compound; space group; case; functional; remark; result
rhenium nitride tetrachloride; I4, no. 79; neutral vacancy on the chlorine sublattice (V_Cl), 24-atom cell; rev-vdW-DF2; doubtful: the moment doesn't fit the electron count, so bands are partly filled on this k-mesh; "calculated largest spacing between adjacent energy levels near the Fermi level 1.001 eV; calculated energy of the lowest unoccupied state relative to the highest occupied state 0.000 eV"
CoCuAl₂; P4/mmm, no. 123; (110) slab, 6.1 Å film; DFT (LDA); doubtful; largest on-site spin moment 0.001 μB
Hf₂ZrTiO₈; P4̄2m, no. 111; neutral titanium-on-hafnium antisite (Ti_Hf), 24-atom cell, from the pure elements; SevenNet-l3i5 (machine-learned potential); -; E_f 2.0 eV
Sn₂S₂SeTe; P3m1, no. 156; neutral sulfur-on-tin antisite (S_Sn) (next to 3 Se and 3 Te), under -0.75% of biaxial strain in the (0001) plane (on the ordered crystal's own axes), 24-atom cell, from the pure elements; optB88-vdW; doubtful: it includes the strain energy of another functional's geometry; E_f 0.7 eV
B₃Sb₂As; Imm2, no. 44; (100) slab, 7.2 Å film; PBE0@PBE; -; calculated smallest direct gap 1.886 eV
SiO2; -; (110) film, about 12 Å thick, with S for the outermost O; PBEsol+D3(BJ); -; ionization potential 7.1 eV
TaMoS₂Se₂; P3m1, no. 156; neutral selenium-on-molybdenum antisite (Se_Mo), 24-atom cell, from the pure elements; optB88-vdW; doubtful: it includes the strain energy of another functional's geometry; E_f 5.5 eV
Ba₂CuO₂Te; P4/mmm, no. 123; neutral vacancy on the oxygen sublattice (V_O), 24-atom cell, from the pure elements; DFT-PBE; -; E_f 2.5 eV
zirconium ditelluride; P3̄m1, no. 164; two-dimensional crystal, 3 layers; DFT-PBEsol; -; calculated energy band gap 0.0 eV
Si₃C; R3m, no. 160; boron incorporated on the carbon sublattice (B_C), 11.1% B; DFT (LDA); -; density of electronic states g(E) within roughly 0.4 eV on either side of the Fermi level 0.213 states/eV per atom
Sc₂AlN₃; P3̄m1, no. 164; neutral vacancy on the aluminum sublattice (V_Al), 24-atom cell; DFT-PBEsol; -; "mean radial displacement of the defect's first coordination shell (positive outward) 0.123 Å; largest displacement of a host atom 0.124 Å"
indium monotelluride; C2/m, no. 12; (110) slab, 8.3 Å film; WC; -; CBM depth below vacuum 4.6 eV
chalcopyrite lithium indium telluride; I4̄2d, no. 122; (110) slab, 6.9 Å film; DFT-PBE; -; ionization potential 5.5 eV
In3Al2P4Sb; Cm; (010) surface, 4.1 Å film; DFT-PBEsol; -; ionization potential 5.5 eV
PbAs₂O₆; P3̄1m, no. 162; -; GW (G₀W₀@PBE); -; calculated energy band gap 4.0 eV
SnGeO₄; Cmmm, no. 65; neutral vacancy on the germanium sublattice (V_Ge), 24-atom cell, from the pure elements; PBEsol+D3(BJ); doubtful: it includes the strain energy of another functional's geometry; E_f 11.8 eV